DFT results

Within PET-MAD-S 1.6 (machine-learned potential), TiMo2SnSe8 in C2/m (-3% uniaxial strain along [001]) is found to have a volume of 23.2 Å³/atom.